- Mg2TiAl (No. 22): DFT (LDA) (remark: doubtful: it relaxed to a cell whose proportions differ from the given one's by over 8%) mixing energy relative to Ti3Al and Mg3Al in the I4/mmm structure 173.7 meV/atom